## amorphous InGaZnO4 with a low mass density of 5.53 g cm⁻³, O atom (bonded to 3 In and 1 Ga; 3.15 Å from the defect) at interstitial H (charge -1; as a hydroxyl; nearest metals Ga at 2.4 Å, In at 2.8 Å, In at 2.8 Å, Ga at 2.9 Å and Zn at 2.9 Å)
LAK on r2SCAN geometries results
remark: such values missed their lab check; a learned potential made the glass; it may ionize in a larger cell; metals trap two of the electrons, and in HSE06 such forms are almost never as stable as charge +1; includes a lasting rearrangement of the glass
nuclear quadrupole coupling constant C_Q of ¹⁷O: 2.39 MHz